Computed values

vdW-DF-cx gives TiBr2Cl2 in P2 a formation energy referenced to the P2/c phases of TiCl4 and TiBr4 of 3.319 meV atom⁻¹.